[r2SCAN] MgIn₂Cl₄ (space group C2/m): εs = 15.2
[LDA] AuPt₃ (space group Pmmm), on the lattice of RhPt3: electronic density of states near the Fermi level (within about 0.2 eV) = 1.318 states/eV per atom, Fermi-surface average of vF = 3.410 10⁵ m/s
[PBEsol] CuSbAs₂ (space group I4̄2d): wavenumber of the lowest-lying optical phonon at the Brillouin zone centre (negative if imaginary) = 57.73 cm⁻¹
[AM05] Si4Ge3C (space group P-43m): theoretical bandgap energy = 0.00 eV
[MACE-MPA-0 (machine-learned potential)] Ag₃BiS₄ (space group C2/m): E_f = -0.09 eV atom⁻¹
[SevenNet-l3i5 (machine-learned potential)] B2 TiRu (remark: without LO-TO splitting): top zone-centre optical mode = 153 cm⁻¹
[HSE06] FeAl2 (space group Fddd): E_f = 0.08 eV atom⁻¹; vs measured: FeAl2 (P-1): formation enthalpy = -18.9 kcal/mol (298 K)
[r2SCAN] Ga₅AlAs₄Sb₂ (space group P3m1): E_f = -0.36 eV atom⁻¹
[PBEsol] SnZn3TeSe3 (space group Pm): E_f = -0.44 eV atom⁻¹
[PBEsol] MoCuAl₂ (space group P4/mmm): elastic constant C12 = 135.8 GPa, elastic constant C13 = 127.6 GPa, elastic constant C33 = 235.4 GPa, elastic constant C44 = 115.2 GPa, highest spin moment of any atom = 0.161 μ_B, polycrystalline Poisson's ratio ν (Hill average) = 0.287
[PBEsol] NaBe4As3 (space group P4/mmm): wavenumber of the lowest-lying optical phonon at the Brillouin zone centre (negative if imaginary) = 66.06 cm⁻¹
[HSE03] In₂Al₂N₃P (space group Cm): volume = 15.0 Å3/atom
[PBEsol] cubic K₂LiAlH₆, +1.6% biaxial strain in the (001) plane: volume = 11.7 Å3/atom
[r2SCAN] Nb₄B₂SnTe (space group P6̄m2): E_f = -0.51 eV atom⁻¹
[HSEsol] AuCu₃ (space group P6₃/mmc), on the lattice of PdCu3: electronic density of states near the Fermi level (within about 0.2 eV) = 0.239 states/eV per atom
[HISS+SOC] LaZr₃ (space group P6̄m2): volume = 26.5 Å3/atom
[PBEsol] ZrMo2CN2 (space group Imm2): E_f = -0.68 eV atom⁻¹
[r2SCAN] Zr4NiPd (space group I422) (remark: without LO-TO splitting): top zone-centre optical mode = 223 cm⁻¹
[HSE06] Ca₃BBiO₃ (space group P6₃/mmc), on the lattice of Ca3BSbO3: theoretical lowest direct bandgap = 2.694 eV
[LDA] Cd5Sn3Se8 (space group R-3m), +3% biaxial strain in the (0001) plane, other dimensions held: theoretical bandgap energy = 0.00 eV
[PBEsol] MoW2Rh5 (space group Amm2): electronic density of states near the Fermi level (within about 0.4 eV) = 0.756 states/eV per atom, modulus of rigidity (Hill average) = 162.8 GPa, E_Hill = 416.2 GPa, highest Γ-point phonon frequency of the simulation cell = 254.3 cm⁻¹, energy relative to the composition-weighted average of Mo₃Rh₅ and W₃Rh₅ in their Amm2 forms = -7.576 meV atom⁻¹, polycrystalline Poisson's ratio ν (Hill average) = 0.278
[PET-OMAD-S (machine-learned potential)] PdCuAl₂ (space group P4/mmm), on the lattice of PdCuZn2 (remark: without LO-TO splitting): top zone-centre optical mode = 374 cm⁻¹
[HISS+SOC] TiRuCoP₂ (space group I4̄m2): electronic density of states near the Fermi level (within about 0.2 eV) = 0.262 states/eV per atom
[HSE06] TiIrCo2 (space group P4/mmm) (remark: doubtful: it includes the strain energy of another functional's geometry): E_f = -0.14 eV atom⁻¹
[r2SCAN] KInSTe (space group Cc): wavenumber of the lowest-lying optical phonon at the Brillouin zone centre (negative if imaginary) = 39.86 cm⁻¹
[PBEsol] BaSrPdAg (space group F4̄3m): volume = 27.9 Å3/atom
[PBEsol] Ca2La2IrRu3Sn4 (space group Fmm2): electronic density of states near the Fermi level (within about 0.4 eV) = 0.615 states/eV per atom, modulus of rigidity (Hill average) = 33.32 GPa, E_Hill = 86.77 GPa, highest Γ-point phonon frequency of the simulation cell = 221.2 cm⁻¹, energy relative to the composition-weighted average of CaLaRu₂Sn₂ and CaLaIr₂Sn₂ in their P4mm forms = -3.032 meV atom⁻¹, polycrystalline Poisson's ratio ν (Hill average) = 0.302
[r²SCAN-L] full-Heusler MgPd₂Sb: electronic density of states near the Fermi level (within about 0.2 eV) = 0.323 states/eV per atom, Fermi-surface average of vF = 7.938 10⁵ m/s
[HSE06] Zn₂TiSe₂S₂ (space group Fmm2): electron effective mass m* = 0.60 m0
[PET-OMat-S (machine-learned potential)] MgCd2Zn2S5 (space group Imm2), -1% biaxial strain in the (001) plane: wavenumber of the lowest-lying optical phonon at the Brillouin zone centre (negative if imaginary) = 42.82 cm⁻¹
[sX-LDA] hexagonal WSi2 (space group P6222), +0.5% uniaxial strain along [1-100]: theoretical bandgap energy = 0.24 eV; vs measured: WSi2 (hexagonal, P6222): band gap = 0.4 eV (film, thermal gap from intrinsic region above 800 K, metastable phase, sheet resistivity vs temperature)
[PBEsol] La₂PtAg₃ (space group Pmm2): electronic density of states near the Fermi level (within about 0.4 eV) = 0.670 states/eV per atom, highest Γ-point phonon frequency of the simulation cell = 172.5 cm⁻¹